Simulation summary

| Compound | Space group | Method | Remark | Net moment [μB/atom] |
|---|---|---|---|---|
| ordered Hg0.75Cd0.25Te | No. 215 | r2SCAN+rVV10 | - | 0.00 |
| yttrium oxybromide | No. 12 | r2SCAN+D4 | - | 0.00 |
| NaCl-type zirconium monoarsenide | - | r2SCAN+rVV10 | - | 0.00 |
| thallium hexafluoroaluminate | No. 225 | r2SCAN | - | 0.00 |
| CeTl | No. 47 | r2SCAN | the magnetic order is undecided | 0.00 |
| AgP2YZn | No. 156 | BEEF-vdW | - | 0.00 |
| Ba2TaN3 | C2/c | r2SCAN+rVV10 | - | 0.00 |
| Sr2YSbO6 | Fm-3m | r2SCAN | - | 0.00 |